Formula & Space group & System & Theory & Remark & Result \\
\hline
monoclinic gallium oxide & - & Cl–C defect pair (Cl_O–C_O), charge 0, spin 1/2, on the O site with 3 Ga at a mean 1.91 Å and the O site with 4 Ga at a mean 2.01 Å, about Cs symmetry & DD-PBE0 on HSE06 geometries & this charge is never the stable one & net spin on all the C atoms 0.67 electrons; net spin on all the Cl atoms 0.01 electrons; net spin on all the Ga atoms 0.11 electrons; net spin on all the O atoms 0.21 electrons \\
carbon (C) & Fd-3m, cubic & substitutional Mo impurity, charge +1, spin 1/2, about C2v symmetry & r2SCAN on HSE06 geometries & - & net spin on all the C atoms 0.26 electrons; net spin on all the Mo atoms 0.74 electrons \\
3C-silicon carbide & - & Rh-on-Si substitution, 3C polytype, charge 0, spin 1/2, about C3v symmetry & DFT-HSE06 & - & net spin on all the C atoms 0.43 electrons; net spin on all the Rh atoms 0.35 electrons; net spin on all the Si atoms 0.22 electrons \\
cubic indium oxide & - & Sn–C defect pair (Sn_In–C_O), charge 0, spin 1/2, on the In site with 6 O at a mean 2.18 Å, about C1 symmetry & PBEsol on HSE06 geometries & - & net spin on all the C atoms 0.64 electrons; net spin on all the In atoms 0.07 electrons; net spin on all the O atoms 0.29 electrons; net spin on all the Sn atoms 0.00 electrons \\
diamond-cubic Ge & Fd-3m & C on Ge's site next to S on Ge's site, at the measured lattice, charge +1, spin 1/2, about C3v symmetry & DD-PBE0 on HSE06 geometries & - & net spin on all the C atoms 0.53 electrons; net spin on all the Ge atoms 0.45 electrons; net spin on all the S atoms 0.02 electrons \\